Computed values

Q: What does PW91 give for TaP (tantalum phosphide) in P-62m, no. 189 (remark: doubtful: it includes the strain energy of another functional's geometry)?
A: The enthalpy of formation is -0.37 eV atom⁻¹.

Task: estimate the PBE result for RuCo2NiSi8 in C2/m (-1% biaxial strain in the (010) plane) (remark: doubtful: the average over energy may be far from the value at the Fermi level itself, and can even change the other way).
Answer: near-Fermi-level density of states (DOS, window half-width ≈ 0.4 eV) 0.368 states/eV per atom

Task: estimate the PBEsol result for WReO<sub>6</sub> in P4/mmm, no. 123.
Answer: bulk modulus B<sub>0</sub> 252 GPa

Task: estimate the PBE0 result for Sb<sub>4</sub>STe<sub>5</sub> in Pm, no. 6.
Answer: theoretical min. direct gap 1.048 eV

Task: estimate the EAM (force field) result for MgCoAu in Amm2, no. 38 (at 5 GPa) (remark: doubtful: it relaxed to a cell whose proportions differ from the given one's by over 8%).
Answer: V/N 15.7 A^3/atom

Q: What does LDA give for ZrTiN<sub>2</sub> in P3m1, no. 156 ((0001) plane strained biaxially by +0.5%)?
A: The strain along the (0001) plane normal is -0.434 %.

Q: What does PET-MAD-S 1.6 (machine-learned potential) give for MgCdSSe in R3m, no. 160?
A: The enthalpy of formation is -1.12 eV atom⁻¹.

Q: What does HSE06@PBE give for a freestanding sheet of Zr<sub>4</sub>SSe<sub>7</sub> (both in-plane lattice constants changed by +1.5%)?
A: The theoretical E<sub>g</sub> is 1.60 eV.

Q: What does PBEsol give for InAl3O6 in R3 (+1.5% biaxial strain in the (10-10) plane)?
A: The CBM effective mass is 0.34 mₑ.

Task: estimate the PBE result for a freestanding sheet of HfZrSe<sub>4</sub> (-3% uniaxial strain along the shortest lattice vector).
Answer: ionisation energy 5.33 eV

Task: estimate the PBE result for MgRuO<sub>3</sub> in R-3, no. 148.
Answer: near-Fermi-level density of states (DOS, window half-width ≈ 0.2 eV) 0.369 states/eV per atom, spin polarization around the Fermi energy -94.25 % and maximum local spin moment 1.514 Bohr magnetons

Task: estimate the PBE result for MgZnTe<sub>2</sub> in R3m, no. 160.
Answer: theoretical E<sub>g</sub> 1.26 eV

Task: estimate the PBEsol result for IrMoO<sub>5</sub> in Pmma, no. 51 (under +2.4% shear between [001] and [010]).
Answer: near-Fermi-level density of states (DOS, window half-width ≈ 0.4 eV) 0.362 states/eV per atom, strain energy per atom 1.396 meV per atom and shearing stress 1.633 GPa

Q: What does r²SCAN+D3(BJ)-ATM give for MoSeTe in R3m, no. 160 (remark: without LO-TO splitting)?
A: The highest Γ-point phonon frequency is 323 cm⁻¹.

Task: estimate the WC result for Cs<sub>2</sub>PNO<sub>6</sub> in Pm, no. 6 ((100) plane strained biaxially by +2%).
Answer: CBM effective mass 1.06 mₑ

Task: estimate the optB86b-vdW result for LiNbS3 in R3c (at 16 GPa) (remark: doubtful).
Answer: near-Fermi-level density of states (DOS, window half-width ≈ 0.2 eV) 0.066 states/eV per atom